First-principles data

Task: estimate the DFT-PBEsol result for PdNi3 intermetallic (Cmmm) (remark: without LO-TO splitting).
Answer: maximum zone-center phonon frequency (no LO-TO splitting) 301 cm-1

Task: estimate the DFT-PBEsol result for SrAg2O2 (strontium silver oxide) (I4_1/amd) (remark: without LO-TO splitting).
Answer: maximum zone-center phonon frequency (no LO-TO splitting) 544 cm-1

Q: What does SevenNet-0 (machine-learned potential) give for GaAlNAs (P3m1) (+1% biaxial strain in the (0001) plane) (remark: without LO-TO splitting)?
A: The maximum zone-center phonon frequency (no LO-TO splitting) is 603 cm-1.

Task: estimate the PET-OMat-S (machine-learned potential) result for Fe3PtNi3 (R3m) (remark: without LO-TO splitting).
Answer: maximum zone-center phonon frequency (no LO-TO splitting) 303 cm-1